Compound & System & Method & Remark & Result \\
\hline
a shorted capacitor of wurtzite Al0.67Sc0.33N (0001) between Ti-ended TiN(111) electrodes & 8 cation planes thick, ordered alloy with zigzag chains of the rarer cation, rock-salt TiN strained to fit the film, abrupt single-domain model, with Mo in place of the metal of the electrode's first plane at its top interface, polarized toward the top interface & LDA on r2SCAN+rVV10 geometries & the same calculation in HSE06 missed its lab check; the electrode is strained by up to 5.6% & electron barrier (interface that the polarization points away from) 0.48 eV; electron barrier (interface that the polarization points toward) 1.35 eV; hole barrier (interface that the polarization points away from) 2.36 eV; hole barrier (interface that the polarization points toward) 1.49 eV \\
shorted thin-film capacitor of wurtzite-structured Ga$_{0.67}$Sc$_{0.33}$N(0001) with V-terminated VN(111) as top and bottom electrodes & 8 cation planes thick, ordered alloy with zigzag chains of the rarer cation, rock-salt VN strained to fit the film, single domain & PBEsol with a finer k-mesh on r2SCAN+rVV10 geometries & the same calculation in HSE06 missed its lab check; an interface reacted; rough, as the potential in the film isn't linear & electron barrier (interface that the polarization points away from) 0.94 eV; electron barrier (interface that the polarization points toward) 0.92 eV; hole barrier (interface that the polarization points away from) 2.05 eV; hole barrier (interface that the polarization points toward) 2.07 eV \\
shorted FeCAP made of (001)-oriented Pca21 ZrO$_{2}$ and Hf(0001) electrodes & 8 cation planes thick, hcp Hf strained to fit the film, abrupt single-domain model, polarization counted from cubic fluorite & TASK on r2SCAN+rVV10 geometries & the same calculation in HSE06 missed its lab check & electron barrier (interface that the polarization points away from) 0.80 eV; electron barrier (interface that the polarization points toward) 0.68 eV; hole barrier (interface that the polarization points away from) 4.30 eV; hole barrier (interface that the polarization points toward) 4.42 eV \\
wurtzite Al$_{0.86}$B$_{0.14}$N(0001) capacitor with short-circuited Cu(111) electrodes & 8 cation planes thick, ordered alloy with zigzag chains of the rarer cation, fcc Cu strained to fit the film, abrupt single-domain model & PBEsol with a finer k-mesh on r2SCAN+rVV10 geometries & the same calculation in HSE06 missed its lab check; the electrode is strained by up to 6.1% & electron barrier (interface that the polarization points away from) 3.22 eV; electron barrier (interface that the polarization points toward) 2.66 eV; hole barrier (interface that the polarization points away from) 1.20 eV; hole barrier (interface that the polarization points toward) 1.76 eV \\
thin-film GaN(0001) capacitor (wurtzite phase, SrO-terminated SrVO$_{3}$(001) electrodes, short-circuited) & 8 cation planes thick, cubic perovskite SrVO3 strained to fit the film, abrupt single-domain model & HSE06 band edges on the r2SCAN+rVV10 line-up & this method missed its lab check; an electrode reconstructed; sensitive to spin; carriers spilled into the film in r2SCAN+rVV10, so barriers and fields reflect a pinned band edge, not the interface; in GaN, electron barriers came out too high and hole barriers too low & electron barrier (interface that the polarization points away from) 2.98 eV; electron barrier (interface that the polarization points toward) -0.02 eV; hole barrier (interface that the polarization points away from) 0.26 eV; hole barrier (interface that the polarization points toward) 3.26 eV \\
(001)-oriented tetragonal P4mm BaTiO$_{3}$ sandwiched between SrO-terminated SrRuO$_{3}$(001) (bottom) and Au(001) (top), with the electrodes shorted & 17 cation planes thick, ending in TiO2, cubic perovskite SrRuO3 and fcc Au strained to fit the film, abrupt single-domain model, polarized away from the top interface & spin-polarized r2SCAN+rVV10 on geometries relaxed without spin & the same calculation in HSE06 missed its lab check; sensitive to the k-mesh; a band edge is near the Fermi level in r2SCAN+rVV10, so carriers may spill into the film & electron barrier (interface that the polarization points away from) 0.15 eV; electron barrier (interface that the polarization points toward) 0.11 eV; hole barrier (interface that the polarization points away from) 2.08 eV; hole barrier (interface that the polarization points toward) 2.12 eV \\
TiC(001)/P4mm-PbZr$_{0.5}$Ti$_{0.5}$O$_{3}$(001)/TiC(001) capacitor under short-circuit boundary conditions & 16 cation planes thick, ending in (Zr,Ti)O2 below and PbO above, ordered alloy, rock-salt TiC strained to fit the film, abrupt single-domain model, polarized toward the top interface & TASK on r2SCAN+rVV10 geometries & the same calculation in HSE06 missed its lab check; the electrode is strained by up to 7.7%; carriers spilled into the film in r2SCAN+rVV10, so barriers and fields reflect a pinned band edge, not the interface & electron barrier (interface that the polarization points away from) 1.23 eV; electron barrier (interface that the polarization points toward) -0.26 eV; hole barrier (interface that the polarization points away from) 2.20 eV; hole barrier (interface that the polarization points toward) 3.68 eV \\
shorted metal/AlN/metal structure ((0001)-oriented wurtzite film, Ru(0001) electrodes) & 8 cation planes thick, hcp Ru strained to fit the film, abrupt single-domain model, with 2/3 N added for each outermost cation at its top interface, polarized toward the top interface & HSE06 band edges on the r2SCAN+rVV10 line-up & this method missed its lab check & electron barrier (interface that the polarization points away from) 3.20 eV; electron barrier (interface that the polarization points toward) 3.10 eV; hole barrier (interface that the polarization points away from) 2.47 eV; hole barrier (interface that the polarization points toward) 2.57 eV \\
a shorted capacitor of wurtzite Al0.86Sc0.14N (0001) between Ir(111) electrodes & 8 cation planes thick, ordered alloy with zigzag chains of the rarer cation, fcc Ir strained to fit the film, abrupt single-domain model & LDA on r2SCAN+rVV10 geometries & the same calculation in HSE06 missed its lab check & electron barrier (interface that the polarization points away from) 1.84 eV; electron barrier (interface that the polarization points toward) 2.12 eV; hole barrier (interface that the polarization points away from) 1.52 eV; hole barrier (interface that the polarization points toward) 1.24 eV \\
shorted capacitor of tetragonal (P4mm) PbZr0.5Ti0.5O3 (001) between Ru(0001) electrodes & 11 cation planes thick, ending in PbO, ordered alloy, hcp Ru strained to fit the film, single domain & TASK on r2SCAN+rVV10 geometries & the same calculation in HSE06 missed its lab check; an interface reacted & electron barrier (interface that the polarization points away from) 0.93 eV; electron barrier (interface that the polarization points toward) 1.64 eV; hole barrier (interface that the polarization points away from) 2.47 eV; hole barrier (interface that the polarization points toward) 1.76 eV \\
a shorted capacitor of polar (Pca21) ZrO2 (001) between N-ended WN(0001) electrodes & 8 cation planes thick, NiAs-type WN strained to fit the film, abrupt single-domain model, polarization counted from cubic fluorite & PBEsol in Quantum ESPRESSO on r2SCAN+rVV10 geometries & the same calculation in HSE06 missed its lab check; the electrode is strained by up to 6.8%; an electrode reconstructed & electron barrier (interface that the polarization points away from) 0.87 eV; electron barrier (interface that the polarization points toward) 2.88 eV; hole barrier (interface that the polarization points toward) 1.00 eV \\
a shorted capacitor of polar (Pca21) ZrO2 (111) between Ru(0001) electrodes & 6 cation planes thick, hcp Ru strained to fit the film, abrupt single-domain model, polarization counted from cubic fluorite, with 1/2 O removed and 1/2 N added for each outermost cation at its top interface, polarized toward the top interface & TASK on r2SCAN+rVV10 geometries & the same calculation in HSE06 missed its lab check & electron barrier (interface that the polarization points away from) 1.92 eV; electron barrier (interface that the polarization points toward) 1.73 eV; hole barrier (interface that the polarization points away from) 3.17 eV; hole barrier (interface that the polarization points toward) 3.35 eV \\